First-principles data

When an O atom (of a hydroxyl; neighbours Zn at 2.03 Å (which has 4 O), Zn at 2.08 Å (4 O), Zn at 2.10 Å (4 O); H at 0.966 Å; 0.97 Å from the defect) at interstitial H (charge +1; as a hydroxyl; nearest metals Zn at 2.7 Å, Zn at 2.7 Å, Zn at 2.7 Å, Zn at 3.5 Å and In at 3.8 Å) in amorphous InGaZnO4 of low density (5.24 g/cm³) (1 eV broadening, energy scale calibrated to ZnO's measured peak) is calculated with r2SCAN with a full core hole (remark: not checked against measurements; a learned potential made the glass), the peak cross-section of the O K-edge absorption (1st of 3 peaks) is 1.73 Mb, the peak cross-section of the O K-edge absorption (2nd of 3 peaks) is 0.53 Mb and the peak cross-section of the O K-edge absorption (3rd of 3 peaks) is 0.50 Mb.